Task: estimate the LAK on r2SCAN geometries result for a Zn atom (neighbours O at 1.97, 1.99 and 1.99 Å; nearest metal Ga at 2.89 Å; 1.75 Å from the defect) at an O vacancy with one H 2.5 Å away (charge 0; as H on metal; the missing O was bonded to 1 Ga and 2 Zn; the metals nearest to the vacant site are Ga at 1.7 Å, Zn at 1.8 Å, Zn at 2.2 Å, Ga at 3.5 Å and Zn at 3.6 Å) in amorphous InGaZnO4 of low density (5.24 g/cm³) (remark: not checked against measurements; a learned potential made the glass; the isotropic part lacks core polarization; this form is never the stable one in HSE06).
Answer: isotropic ⁶⁷Zn hyperfine coupling 277 MHz, principal ⁶⁷Zn hyperfine value (smallest in size) 266 MHz, principal ⁶⁷Zn hyperfine value (middle in size) 267 MHz and principal ⁶⁷Zn hyperfine value (largest in size) 297 MHz

Q: What does DFT (r2SCAN) give for a Zn atom (neighbours O at 1.89, 1.98, 2.01 and 2.18 Å; nearest metal Zn at 2.92 Å; 4.2 Å from the defect) at an O vacancy holding one H (charge 0; as H on metal; the missing O was bonded to 2 Ga and 1 Zn; nearest metals Ga at 1.8 Å, Ga at 1.8 Å, Zn at 2.2 Å, Ga at 3.0 Å and Zn at 3.1 Å) in amorphous gallium-zinc oxide (2:1 Ga:Zn) (remark: not checked against measurements; a learned potential made the glass; the isotropic part lacks core polarization; this form is never the stable one in HSE06)?
A: The isotropic ⁶⁷Zn hyperfine coupling is 17.6 MHz, the principal ⁶⁷Zn hyperfine value (smallest in size) is 16.7 MHz, the principal ⁶⁷Zn hyperfine value (middle in size) is 17.9 MHz and the principal ⁶⁷Zn hyperfine value (largest in size) is 18.2 MHz.